DFT results

Calculations on gaseous RhO (name: rhodium monoxide) with binary-encounter-Bethe (BEB) theory on Hartree-Fock orbitals with an ωB97M-V threshold (remark: not checked against measurements; Hartree-Fock's electronic state may differ from DFT's) yield a total electron ionization cross section at 70 eV of 7.31 Å², a total electron ionization cross section at 100 eV of 7.30 Å², a total electron ionization cross section at 200 eV of 6.14 Å², a total electron ionization cross section at 500 eV of 3.81 Å² and a total electron ionization cross section at 1000 eV of 2.37 Å².

Calculations on gaseous AsOI (name: iodooxoarsenic) with binary-encounter-Bethe (BEB) theory on Hartree-Fock orbitals with an ωB97M-V threshold (remark: not checked against measurements) yield a total electron ionization cross section at 70 eV of 9.58 Å², a total electron ionization cross section at 100 eV of 9.05 Å², a total electron ionization cross section at 200 eV of 6.90 Å², a total electron ionization cross section at 500 eV of 3.93 Å² and a total electron ionization cross section at 1000 eV of 2.35 Å².